formula & method & remark & Ru vacancy migration energy along [1-100] [eV] & Ru vacancy migration energy along [22-4-3] [eV] & Ru self-interstitial migration energy along [1-100] [eV] & Ru self-interstitial migration energy along [22-4-3] [eV] \\
\hline
self-diffusion along a symmetrical (11-24)[1-100] tilt grain boundary in hexagonal close-packed ruthenium & RPBE & the same calculation in r2SCAN missed its lab check & 1.52 & 1.26 & 1.85 & 1.27 \\